Calculated properties

BaHgBiH in P4/nmm; LDA; elastic constant C33 72.49 GPa; elastic constant C44 28.98 GPa; Hill-averaged Poisson ratio 0.274; longitudinal wave velocity of the polycrystalline aggregate 2.961 km/s; shear sound speed (polycrystalline) 1.652 km/s; Debye temperature from elastic wave velocities 191.1 K